First-principles data

Formula	Space group	System	Method	Remark	On-site force constant of O (softest direction) [eV/Å²]	On-site force constant of O (intermediate direction) [eV/Å²]	On-site force constant of O (stiffest direction) [eV/Å²]
wurtzite indium mononitride	P63mc, No. 186	point defect O_i, charge +1, 1 unpaired electron	PBEsol	from a small supercell, whose images affect the defect strongly; the host's gap nearly or wholly closes in this functional; rough, as an atom is too loosely held to be harmonic	1.7	10.9	34.5